First-principles data

With r2SCAN meta-GGA, we obtain for ordered HgS0.75Te0.25 [Amm2] an atomic volume of 28.3 Å³/atom.
Calculations on Ge1 Mn1 Rh1 Ti1 [F-43m] (ε_biax = -0.8% in the (001) plane) with MACE-MPA-0 (machine-learned potential) yield an atomic volume of 13.6 Å³/atom.
With BEEF-vdW, we obtain for Hg3 S1 Se1 Te1 [Cc] an atomic volume of 32.5 Å³/atom.
With rVV10, we obtain for Ag2 Cl6 Zr1 [R-3] (ε_biax = -1% in the (0001) plane) an atomic volume of 24.5 Å³/atom.
Calculations on Ca1 S4 W1 [I41/a] with PBE0+SOC yield an atomic volume of 24.6 Å³/atom.
With GGA-PBEsol, we obtain for As1 B2 N1 [P-4m2] an atomic volume of 9.4 Å³/atom.
Calculations on magnesium acetylide [P42/mnm] with r²SCAN+rVV10 yield an atomic volume of 12.6 Å³/atom.
With HSE06 hybrid DFT, we obtain for Pb1 Ta3 [Cmcm] an atomic volume of 19.1 Å³/atom.
With rVV10, we obtain for Se2 Te1 [C2] ([010] axis strained uniaxially by +1.6%) (remark: doubtful: it relaxed to a cell whose proportions differ from the given one's by over 8%) an atomic volume of 29.5 Å³/atom.
Calculations on Cd4 Po2 S1 Se1 [I-4] with PET-MAD-S 1.6 (machine-learned potential) yield an atomic volume of 32.1 Å³/atom.
With r²SCAN+D3(BJ), we obtain for Ga3 Ge3 S2 Sb3 Se1 [P31m] ([11-20] axis strained uniaxially by +1%) an atomic volume of 26.4 Å³/atom.
With MACE-MPA-0 (machine-learned potential), we obtain for Ag1 Na2 Rb1 S1 Se1 [Imm2] an atomic volume of 26.7 Å³/atom.